With HSE06, we obtain for strontium calcium cadmium oxide (Sr₃CaCd₄O₈) (Pm) (lattice fixed to that of Sr₃CaZn₄O₈) a calculated smallest direct gap of 2.286 eV.
Calculations on calcium titanium oxide (Ca₄Ti₃O₁₀) (I4/mmm) (pressurized to 20 GPa) with rigid-ion Morse (force field) yield a volume of 10.7 Å³/atom.